Crystal & Theory & Lu-H distance to the leaving ligand in the reactant [Å] & Total Wiberg-Mayer bond order to the leaving ligand & Relaxed force constant of the bond that breaks [N/m] & Bader charge on the leaving ligand in the reactant [e] & Electronic dissociation energy to unrelaxed fragments [kJ/mol] \\
\hline
gas-phase reaction LuH3 → LuH2 + H & PBE0-D3(BJ) & 1.938 & 0.80 & 130 & -0.66 & 294 \\